Relaxed structures from a DFT study of interstitial Cr in MgZn3Se4 (P-43m)

They can include metastable forms and reference structures, such as a clean host or a free molecule. Learned potentials proposed many of the starting structures, and made any amorphous part.

A periodic cell (CrMg6Se24Zn18, charge +1, net moment 5 μB), relaxed in DD-RSH-CAM with forces of up to 0.14 eV/Å left:
49
Lattice="-5.7376 -5.7376 5.7376 -5.7376 5.7376 5.7376 -5.7376 0 -11.4751" pbc="T T T"
Mg -5.823 0.058 -11.361
Zn -8.62 -0.13 -8.58
Cr -8.634 2.876 -8.531
Se -10.031 -1.513 -7.155
Se -7.143 1.367 -7.125
Se -10.104 4.317 -7.089
Mg -11.431 0.035 -5.765
Zn -8.592 -2.896 -5.701
Mg -5.672 -0.093 -5.638
Zn -8.598 2.837 -5.612
Se -12.893 -1.439 -4.298
Se -12.94 4.218 -4.254
Se -9.989 -4.311 -4.241
Se -7.203 -1.498 -4.236
Se -10.018 1.422 -4.231
Zn -11.376 -2.886 -2.833
Zn -8.595 -0.033 -2.833
Zn -2.894 -0.037 -2.837
Zn -14.364 0.07 -2.824
Zn -11.472 2.839 -2.83
Zn -5.745 2.835 -2.839
Se -7.205 -4.305 -1.429
Se -10.002 -1.473 -1.408
Se -4.29 -1.499 -1.435
Se -12.924 1.44 -1.417
Se -7.208 1.44 -1.437
Se -10.013 4.24 -1.44
Zn -8.607 -2.912 0.033
Mg -5.809 -0.087 -0.026
Mg -11.472 -0.023 0.033
Zn -8.621 2.825 0.025
Se -4.336 1.388 1.447
Se -10.014 -4.296 1.503
Se -12.921 -1.474 1.495
Se -7.216 -1.497 1.496
Se -10.025 1.434 1.484
Se -7.229 4.263 1.472
Zn -5.754 -2.896 2.888
Zn -14.332 -0.037 2.914
Zn -8.633 -0.035 2.876
Zn -11.483 2.821 2.9
Zn -5.856 2.856 2.903
Se -7.212 -4.308 4.287
Se -10.047 -1.467 4.298
Se -7.236 1.418 4.306
Zn -8.628 -2.888 5.671
Mg -11.501 -0.023 5.766
Zn -8.634 2.834 5.759
Se -10.043 1.436 7.216

A periodic cell (CrMg6Se24Zn18, net moment 4 μB), relaxed in DD-RSH-CAM:
49
Lattice="-5.7376 -5.7376 5.7376 -5.7376 5.7376 5.7376 -5.7376 0 -11.4751" pbc="T T T"
Se -7.141 1.403 -7.27
Se -9.988 4.212 -7.22
Zn -8.596 -2.783 -5.936
Mg -5.666 -0.05 -5.824
Zn -8.573 2.759 -5.807
Se -10.273 -3.987 -4.62
Se -7.164 -1.489 -4.307
Se -9.996 1.391 -4.326
Se -12.871 4.232 -4.295
Zn -2.757 0.019 -2.955
Cr -8.552 -3.564 -2.912
Zn -11.595 -2.797 -2.935
Zn -8.586 -0.004 -2.897
Zn -11.483 2.736 -2.904
Zn -5.683 2.764 -2.915
Se -10.004 -1.477 -1.484
Se -4.122 -1.371 -1.477
Se -12.942 1.39 -1.458
Se -7.152 1.387 -1.487
Se -10.07 4.012 -1.391
Se -6.853 -3.959 -1.178
Mg -11.505 -0.049 0.041
Mg -5.692 -0.043 -0.028
Zn -8.562 2.726 0.018
Zn -8.567 -2.78 0.119
Se -9.961 -4.338 1.39
Se -12.882 -1.658 1.391
Se -4.248 1.463 1.386
Se -7.16 4.213 1.409
Se -7.172 -1.362 1.524
Se -10.011 1.392 1.483
Zn -2.81 0.025 2.744
Zn -5.704 -2.844 2.83
Zn -5.704 2.824 2.835
Zn -14.368 -0.298 2.908
Zn -8.598 0.02 2.94
Zn -11.272 2.959 2.868
Se -4.248 -1.358 4.144
Se -7.149 -4.271 4.21
Se -10.017 -1.509 4.234
Se -7.161 1.468 4.287
Mg -5.75 5.667 5.648
Zn -8.575 -2.891 5.671
Mg -5.726 -0.042 5.702
Zn -8.575 2.861 5.731
Mg -11.398 -0.064 5.756
Se -7.28 -1.394 7.145
Se -9.99 1.468 7.192
Zn -8.648 0.006 8.608

A periodic cell (CrMg6Se24Zn18, charge -1, net moment 5 μB), relaxed in DD-RSH-CAM with forces of up to 0.13 eV/Å left:
49
Lattice="-5.7376 -5.7376 5.7376 -5.7376 5.7376 5.7376 -5.7376 0 -11.4751" pbc="T T T"
Zn -8.548 0.072 -8.631
Se -7.158 1.518 -7.202
Zn -8.549 -2.853 -5.925
Mg -5.531 0.035 -5.909
Zn -8.537 2.921 -5.667
Se -10.122 -4.219 -4.495
Se -7.092 -1.388 -4.406
Se -9.962 1.376 -4.35
Se -4.348 1.473 -4.189
Se -12.883 4.256 -4.241
Cr -8.105 -3.387 -3.125
Zn -11.512 -2.815 -2.965
Zn -2.724 0.126 -2.96
Zn -11.556 2.606 -2.958
Zn -8.571 -0.034 -2.88
Se -9.994 -1.526 -1.502
Se -4.026 -1.296 -1.471
Se -7.116 1.368 -1.482
Se -12.939 1.276 -1.439
Se -10.194 3.815 -1.377
Se -6.605 -3.672 -1.072
Zn -9.089 -3.847 -0.667
Mg -5.745 -0.159 0.023
Zn -8.519 2.695 0.005
Mg -11.455 -0.135 0.1
Se -7.278 -1.491 1.448
Se -4.269 1.423 1.398
Se -7.168 4.289 1.355
Se -9.939 1.372 1.489
Se -13.104 -1.317 1.647
Zn -5.727 -2.76 2.763
Zn -5.728 2.846 2.783
Zn -11.113 3.056 2.787
Zn -11.556 -2.789 2.866
Zn -8.485 -0.045 2.91
Zn -14.933 0.048 3.337
Se -7.09 -4.218 4.233
Se -4.218 -1.413 4.197
Se -4.271 4.191 4.249
Se -10.001 -1.467 4.262
Se -7.154 1.504 4.284
Mg -5.767 5.647 5.636
Zn -8.617 -2.915 5.664
Mg -11.382 0.04 5.7
Mg -5.716 -0.03 5.671
Zn -8.577 2.879 5.751
Se -7.242 -1.445 7.104
Se -9.944 1.469 7.24
Zn -8.636 -0.066 8.596

A periodic cell (CrMg6Se24Zn18, charge -2, net moment 4 μB), relaxed in DD-RSH-CAM:
49
Lattice="-5.7376 -5.7376 5.7376 -5.7376 5.7376 5.7376 -5.7376 0 -11.4751" pbc="T T T"
Se -9.858 -1.425 -7.282
Se -7.329 1.584 -7.254
Mg -5.982 0.073 -5.804
Zn -9.228 3.519 -5.235
Se -10.298 -3.757 -4.854
Se -7.25 -1.572 -4.433
Se -10.097 1.402 -4.285
Zn -9.875 5.088 -3.383
Zn -8.505 -0.069 -3.072
Zn -11.539 -2.976 -2.95
Zn -5.615 -2.599 -3.042
Zn -2.794 0.105 -3.044
Zn -11.693 2.707 -2.905
Se -9.843 -1.583 -1.669
Se -4.122 -1.316 -1.564
Se -7.189 1.498 -1.624
Se -13.014 1.293 -1.414
Se -10.388 4.024 -1.274
Se -6.622 -3.755 -1.039
Mg -11.16 0.008 -0.318
Mg -5.736 0.029 -0.149
Zn -8.591 2.839 -0.116
Zn -8.578 -2.711 0.082
Cr -14.031 0.537 0.825
Se -12.557 -1.559 1.025
Se -10.013 -4.285 1.295
Se -4.277 1.492 1.275
Se -7.201 4.301 1.283
Se -1.477 -1.427 1.404
Se -9.986 1.485 1.404
Se -7.16 -1.296 1.476
Zn -11.43 -2.819 2.747
Zn -5.783 2.814 2.689
Zn -2.889 0.089 2.814
Zn -5.615 -2.719 2.865
Zn -8.595 0.102 2.867
Zn -13.901 0.729 3.439
Se -4.41 4.277 4.046
Se -7.168 -4.216 4.097
Se -10.004 -1.424 4.188
Se -7.164 1.503 4.254
Zn -8.554 -2.858 5.606
Mg -5.645 -0.087 5.593
Zn -8.589 2.918 5.682
Mg -11.281 0.011 5.806
Se -7.212 -1.438 7.072
Se -9.897 1.52 7.227
Zn -8.56 -0.077 8.549
Mg -11.47 0.021 11.375

A periodic cell (CrMg6Se24Zn18, charge -4, net moment 4 μB), relaxed in DD-RSH-CAM:
49
Lattice="-5.7376 -5.7376 5.7376 -5.7376 5.7376 5.7376 -5.7376 0 -11.4751" pbc="T T T"
Se -9.953 -1.471 -7.208
Se -7.464 1.399 -7.247
Mg -5.796 0.119 -5.767
Zn -8.63 2.933 -5.78
Mg -11.412 -0.122 -5.692
Se -10.441 -3.689 -4.743
Se -10.095 1.61 -4.345
Se -7.232 -1.164 -4.226
Se -4.318 1.347 -4.07
Cr -8.621 -2.958 -2.878
Zn -8.598 0.314 -2.863
Zn -11.515 2.935 -2.86
Zn -2.852 -0.045 -2.719
Zn -11.021 -3.673 -2.296
Se -12.901 1.349 -1.666
Se -4.267 -1.506 -1.476
Se -9.977 -1.155 -1.504
Se -7.109 1.618 -1.387
Se -10.07 4.224 -1.376
Se -6.809 -3.742 -1.022
Zn -9.259 -3.716 -0.503
Mg -5.796 -0.118 -0.046
Mg -11.419 0.122 0.039
Zn -8.578 2.929 0.049
Zn -13.727 1.927 0.526
Se -4.377 1.516 1.335
Se -12.883 -1.508 1.391
Se -7.27 -1.475 1.45
Se -1.457 -1.357 1.455
Se -9.758 1.412 1.519
Se -7.154 4.357 1.486
Zn -11.936 2.118 2.276
Zn -3.096 -0.003 2.766
Zn -11.43 -2.798 2.862
Zn -5.742 -2.683 2.861
Zn -14.356 0.163 2.886
Zn -5.732 2.878 2.871
Zn -8.373 0.001 2.96
Se -7.222 -4.195 4.221
Se -10.009 -1.351 4.277
Se -7.091 1.513 4.397
Mg -5.784 -5.634 5.7
Zn -8.592 -2.786 5.718
Zn -8.616 2.951 5.746
Mg -11.426 0.093 5.778
Se -7.216 -1.501 7.21
Se -9.993 1.548 7.244
Zn -8.625 -0.038 8.451
Se -10.053 -1.373 9.993

A periodic cell (CrMg6Se24Zn18, charge -3, net moment 5 μB), relaxed in DD-RSH-CAM with forces of up to 0.11 eV/Å left:
49
Lattice="-5.7376 -5.7376 5.7376 -5.7376 5.7376 5.7376 -5.7376 0 -11.4751" pbc="T T T"
Zn -8.642 -0.043 -8.56
Se -9.956 -1.564 -7.201
Se -7.554 1.606 -7.135
Mg -5.924 0.216 -5.886
Zn -9.03 3.691 -4.969
Cr -7.991 -3.731 -4.539
Se -7.14 -1.263 -4.32
Se -10.123 1.482 -4.276
Se -10.505 -4.131 -4.161
Zn -10.017 5.132 -3.22
Zn -2.664 -0.005 -2.999
Zn -8.583 0.079 -2.974
Zn -11.779 2.569 -2.801
Zn -11.834 -2.737 -2.728
Se -6.995 -3.989 -1.814
Se -9.99 -1.401 -1.629
Se -7.103 1.504 -1.6
Se -4.102 -1.333 -1.511
Se -13.205 1.288 -1.334
Se -10.593 3.933 -1.143
Zn -8.126 3.704 -0.873
Zn -8.529 -2.803 -0.26
Mg -5.733 0.029 -0.113
Mg -11.264 0.176 -0.146
Mg -0.092 0.022 -0.041
Se -12.282 -1.827 0.954
Se -9.749 -4.42 1.17
Se -7.198 -1.433 1.327
Se -9.804 1.607 1.297
Se -4.251 1.43 1.375
Se -7.063 4.247 1.365
Zn -11.18 3.151 2.605
Zn -11.175 -3.118 2.699
Zn -8.652 0.045 2.722
Zn -5.686 -2.757 2.789
Zn -5.722 2.78 2.816
Zn -13.177 -0.668 2.937
Se -7.184 -4.19 4.187
Se -9.967 -1.488 4.151
Se -7.198 1.398 4.224
Se -4.414 4.256 4.263
Mg -11.608 0.003 5.438
Mg -5.656 -0.068 5.644
Zn -8.598 -2.83 5.703
Zn -8.602 2.823 5.68
Se -10.143 1.452 7.031
Se -7.323 -1.309 7.143
Se -7.243 4.213 7.188
Zn -8.827 0.006 8.582

A periodic cell (CrMg6Se24Zn18, charge -1, net moment 3 μB), relaxed in DD-RSH-CAM:
49
Lattice="-5.7376 -5.7376 5.7376 -5.7376 5.7376 5.7376 -5.7376 0 -11.4751" pbc="T T T"
Se -7.121 1.45 -7.274
Zn -8.627 -2.864 -5.961
Mg -5.701 -0.058 -5.803
Zn -8.547 2.832 -5.808
Mg -11.415 5.677 -5.79
Se -10.011 -4.196 -4.432
Se -9.978 1.394 -4.376
Se -7.204 -1.537 -4.305
Se -12.867 4.272 -4.274
Se -4.334 1.365 -4.215
Zn -11.483 -2.808 -2.994
Zn -11.501 2.699 -2.965
Cr -8.051 -3.702 -2.949
Zn -8.61 -0.008 -2.872
Zn -2.614 0.13 -2.949
Se -10.07 -1.438 -1.514
Se -3.964 -1.232 -1.464
Se -12.953 1.35 -1.51
Se -7.135 1.368 -1.481
Se -10.178 3.91 -1.318
Se -6.624 -3.257 -0.98
Zn -9.155 -3.681 -0.621
Mg -5.828 -0.264 -0.011
Mg -11.516 -0.072 0.047
Zn -8.545 2.685 0.043
Se -7.146 4.298 1.328
Se -4.325 1.39 1.351
Se -13.036 -1.487 1.473
Se -9.995 1.364 1.518
Se -7.325 -1.456 1.573
Zn -11.512 -2.837 2.834
Zn -5.712 -2.769 2.774
Zn -2.827 0.067 2.772
Zn -5.724 2.856 2.756
Zn -11.037 3.132 2.797
Zn -8.55 -0.014 3.001
Zn -14.176 -0.324 3.634
Se -4.227 -1.373 4.174
Se -4.261 4.216 4.207
Se -7.053 -4.203 4.285
Se -10.075 -1.458 4.287
Se -7.163 1.54 4.29
Mg -11.647 0.155 5.454
Zn -8.662 -2.914 5.668
Mg -5.752 -0.028 5.66
Zn -8.591 2.883 5.769
Se -7.258 -1.459 7.097
Se -10.046 1.439 7.138
Zn -8.664 -0.019 8.521

A periodic cell (CrMg6Se24Zn18, charge +1, net moment 5 μB), relaxed in HSE06:
49
Lattice="-5.7376 -5.7376 5.7376 -5.7376 5.7376 5.7376 -5.7376 0 -11.4751" pbc="T T T"
Se -7.234 1.428 -7.189
Se -10.003 4.23 -7.201
Zn -8.63 -2.9 -5.805
Mg -5.68 0.036 -5.783
Zn -8.626 2.84 -5.723
Se -10.091 -4.376 -4.32
Se -7.153 -1.439 -4.302
Se -10.026 1.447 -4.26
Se -12.959 4.231 -4.235
Zn -11.58 -2.903 -2.869
Cr -8.623 -2.934 -2.869
Zn -11.488 2.839 -2.857
Zn -14.358 -0.025 -2.85
Zn -2.866 -0.022 -2.848
Zn -8.608 0.06 -2.849
Zn -5.739 2.849 -2.831
Se -12.944 1.433 -1.453
Se -4.257 -1.479 -1.431
Se -10.067 -1.445 -1.398
Se -7.195 1.449 -1.432
Se -10.017 4.216 -1.439
Mg -5.736 -0.029 0.027
Zn -8.596 2.84 0.035
Zn -8.596 -2.89 0.113
Mg -11.541 0.035 0.091
Se -10.015 -4.292 1.504
Se -12.948 -1.518 1.484
Se -7.197 -1.485 1.506
Se -9.991 1.434 1.496
Se -4.279 1.439 1.486
Se -7.214 4.234 1.505
Zn -5.739 -2.902 2.894
Zn -14.348 -0.12 2.895
Zn -8.593 -0.026 2.914
Zn -2.894 -0.036 2.875
Zn -11.383 2.847 2.902
Zn -5.741 2.827 2.891
Se -7.221 -4.287 4.277
Se -9.997 -1.505 4.285
Se -4.296 -1.475 4.295
Se -7.212 1.452 4.299
Se -12.88 1.382 4.358
Mg -5.828 5.625 5.67
Zn -8.618 -2.911 5.76
Mg -11.403 -0.104 5.835
Mg -5.758 -0.018 5.757
Zn -8.611 2.833 5.766
Se -7.226 -1.481 7.21
Se -10.011 1.445 7.238

A periodic cell (CrMg6Se24Zn18, charge +1, net moment 5 μB), relaxed in DD-RSH-CAM:
49
Lattice="-5.7376 -5.7376 5.7376 -5.7376 5.7376 5.7376 -5.7376 0 -11.4751" pbc="T T T"
Se -7.229 1.419 -7.181
Se -10.011 4.238 -7.193
Zn -8.63 -2.899 -5.814
Mg -5.684 0.031 -5.779
Zn -8.627 2.84 -5.724
Se -10.09 -4.379 -4.32
Se -7.149 -1.437 -4.309
Se -10.035 1.44 -4.269
Se -4.286 1.435 -4.239
Se -12.951 4.24 -4.243
Zn -11.588 -2.903 -2.869
Cr -8.619 -2.927 -2.863
Zn -14.359 -0.025 -2.85
Zn -11.49 2.839 -2.858
Zn -2.864 -0.023 -2.848
Zn -8.609 0.067 -2.849
Zn -5.737 2.848 -2.831
Se -4.263 -1.47 -1.423
Se -10.075 -1.441 -1.393
Se -12.935 1.423 -1.447
Se -7.187 1.443 -1.424
Se -10.026 4.219 -1.429
Mg -5.735 -0.027 0.028
Zn -8.596 2.839 0.037
Zn -8.598 -2.891 0.119
Mg -11.537 0.03 0.088
Se -12.938 -1.514 1.475
Se -7.189 -1.476 1.499
Se -9.997 1.424 1.489
Se -4.285 1.435 1.479
Se -7.206 4.242 1.498
Zn -5.739 -2.902 2.893
Zn -14.347 -0.13 2.896
Zn -8.593 -0.026 2.915
Zn -2.894 -0.034 2.873
Zn -11.377 2.847 2.903
Zn -5.741 2.828 2.892
Se -7.213 -4.295 4.285
Se -10.005 -1.498 4.292
Se -4.305 -1.467 4.299
Se -7.206 1.446 4.306
Se -12.877 1.373 4.362
Mg -5.821 5.631 5.677
Zn -8.618 -2.911 5.757
Mg -11.406 -0.1 5.831
Mg -5.76 -0.018 5.755
Zn -8.611 2.834 5.768
Se -7.222 -1.474 7.2
Se -10.018 1.439 7.231
